First-principles data

triiron silicide (space group Pm-3n), (211) slab; the study of adsorption in BEEF-vdW (on RPBE's structures); standard deviation of the hydrogen adsorption energy over the BEEF-vdW ensemble 0.06 eV; standard deviation of the nitrogen adsorption energy over the BEEF-vdW ensemble 0.28 eV; BEEF-vdW ensemble standard deviation of E_ads(H) − E_ads(N) 0.23 eV
CrB-type nickel monoboride, (111) slab, slab: large; the study of adsorption in BEEF-vdW (on RPBE's structures); standard deviation of the hydrogen adsorption energy over the BEEF-vdW ensemble 0.09 eV; standard deviation of the sulfur adsorption energy over the BEEF-vdW ensemble 0.18 eV; BEEF-vdW ensemble standard deviation of E_ads(H) − E_ads(S) 0.12 eV
IrBi2 (space group Pa-3), (100) slab, slab: large; the study of adsorption in BEEF-vdW (on RPBE's structures); standard deviation of the hydrogen adsorption energy over the BEEF-vdW ensemble 0.09 eV; standard deviation of the sulfur adsorption energy over the BEEF-vdW ensemble 0.13 eV; BEEF-vdW ensemble standard deviation of E_ads(H) − E_ads(S) 0.11 eV
Pd3PtB2 (space group P21), (110) surface, slab: large; the study of adsorption in BEEF-vdW (on RPBE's structures); standard deviation of the hydrogen adsorption energy over the BEEF-vdW ensemble 0.09 eV; standard deviation of the sulfur adsorption energy over the BEEF-vdW ensemble 0.15 eV; BEEF-vdW ensemble standard deviation of E_ads(H) − E_ads(S) 0.10 eV
Ti3GeSi2 (space group Cmcm), (113) slab, slab: large; the study of adsorption in BEEF-vdW (on RPBE's structures); standard deviation of the hydrogen adsorption energy over the BEEF-vdW ensemble 0.07 eV; standard deviation of the nitrogen adsorption energy over the BEEF-vdW ensemble 0.28 eV; BEEF-vdW ensemble standard deviation of E_ads(H) − E_ads(N) 0.25 eV
Co2OsGe2As4 (space group P21/c), (100) surface, slab: large; the study of adsorption in BEEF-vdW (on RPBE's structures); standard deviation of the hydrogen adsorption energy over the BEEF-vdW ensemble 0.11 eV; standard deviation of the sulfur adsorption energy over the BEEF-vdW ensemble 0.09 eV; BEEF-vdW ensemble standard deviation of E_ads(H) − E_ads(S) 0.12 eV
Pt4AlSnGe2 (space group Cmc21), (110) slab, slab: large; the study of adsorption in BEEF-vdW (on RPBE's structures); standard deviation of the hydrogen adsorption energy over the BEEF-vdW ensemble 0.09 eV; BEEF-vdW ensemble standard deviation of the CO adsorption energy 0.16 eV; Bayesian error estimate (BEEF-vdW) for the difference in hydrogen and CO adsorption energies 0.18 eV
Ti3ZnGa6Al2 (space group P4/mmm), (113) surface, slab: large; the study of adsorption in BEEF-vdW (on RPBE's structures); standard deviation of the hydrogen adsorption energy over the BEEF-vdW ensemble 0.06 eV; standard deviation of the nitrogen adsorption energy over the BEEF-vdW ensemble 0.34 eV; BEEF-vdW ensemble standard deviation of E_ads(H) − E_ads(N) 0.32 eV
Mn2Al2Ge (space group P4/nmm), (001) slab, slab: large; the study of adsorption in BEEF-vdW (on RPBE's structures); standard deviation of the hydrogen adsorption energy over the BEEF-vdW ensemble 0.15 eV; standard deviation of the sulfur adsorption energy over the BEEF-vdW ensemble 0.15 eV; BEEF-vdW ensemble standard deviation of E_ads(H) − E_ads(S) 0.15 eV
B2 TiRu, (110) slab, slab: large; the study of adsorption in BEEF-vdW (on RPBE's structures); standard deviation of the hydrogen adsorption energy over the BEEF-vdW ensemble 0.06 eV
Pt3Te2 (space group R32), (10-11) slab, slab: large; the study of adsorption in BEEF-vdW (on RPBE's structures); standard deviation of the hydrogen adsorption energy over the BEEF-vdW ensemble 0.11 eV; BEEF-vdW ensemble standard deviation of the OOH adsorption energy 0.34 eV; Bayesian error estimate (BEEF-vdW) for the difference in hydrogen and OOH adsorption energies 0.24 eV
ScTa2C3 (space group P-3m1), (01-12) slab, slab: large; the study of adsorption in BEEF-vdW (on RPBE's structures); standard deviation of the hydrogen adsorption energy over the BEEF-vdW ensemble 0.10 eV